GeSi2 (No. 12), +1.2% uniaxial strain along [100] | PBE0 | theoretical min. direct gap: 2.334 eV
TaW6 (No. 69), -1% biaxial strain in the (010) plane | GFN1-xTB (tight binding) | E(ε) − E(0): 6.931 meV per atom | average in-plane stress (tensile positive): -6.772 GPa
SnGeSi4 (No. 44) | GW (G₀W₀@PBEsol) | theoretical band-gap energy: 0.73 eV
SbB3N4 (Pmm2), on the lattice of AlB3N4 | PBE+D3(BJ) | nearest-neighbor distance averaged over all atoms: 1.489 Å | mean distance between the antimony site and the 3 closest atoms: 1.823 Å
Ba2NF (No. 164), +4.5% biaxial strain in the (0001) plane, other dimensions held | PW91 | harmonic average of the effective mass of holes over crystal directions: 3.082 m_0
Ba2ZrSi2O8 (No. 100), +3% biaxial strain in the (001) plane, other dimensions held | PBE (remark: doubtful) | harmonic average of the effective mass of holes over crystal directions: 3.268 m_0
Al3PAs2 (P3m1), +4.5% shear strain between [11-20] and [0001] | GFN1-xTB (tight binding) | E(ε) − E(0): 3.558 meV per atom | shearing stress (τ): 1.176 GPa
CrFeAl2Ge2 (No. 115) | PBE | magnetic moment per atom: 0.48 Bohr magnetons per atom
wurtzite SiGe | revPBE | mean atomic volume: 22.4 Å^3/atom
Hf4Co7Ge6 (No. 229), -2.4% biaxial strain in the (110) plane | PBEsol | E(ε) − E(0): 20.63 meV per atom | average in-plane stress (tensile positive): -10.44 GPa
LiLaCdP2 (No. 47) | LDA | theoretical band-gap energy: 0.00 eV
Na2Be3S4 (No. 187), +2.4% biaxial strain in the (0001) plane | PBEsol | strain perpendicular to the (0001) plane: -1.061 %
Mn3Ni3AsP2 (No. 174), +1.2% biaxial strain in the (0001) plane | PBEsol | electronic DOS in a window of about ±0.2 eV centered on the Fermi energy: 0.675 states/eV per atom | spin polarization near E_F: -60.66 % | maximum spin magnetic moment on a single atom: 2.295 μ_B | E(ε) − E(0): 2.909 meV per atom | average in-plane stress (tensile positive): 3.303 GPa
MgAg2Al (Fm-3m) | PBEsol | electronic DOS in a window of about ±0.2 eV centered on the Fermi energy: 0.207 states/eV per atom | mean carrier speed at the Fermi energy: 13.13 10⁵ m/s
TiNbN2 (No. 123), +3% shear strain between [110] and [001] | PBE | electronic DOS in a window of about ±0.2 eV centered on the Fermi energy: 0.466 states/eV per atom | mean carrier speed at the Fermi energy: 7.594 10⁵ m/s
TaTiSi2 (No. 65), -0.8% biaxial strain in the (010) plane | PBEsol | electronic DOS in a window of about ±0.2 eV centered on the Fermi energy: 0.503 states/eV per atom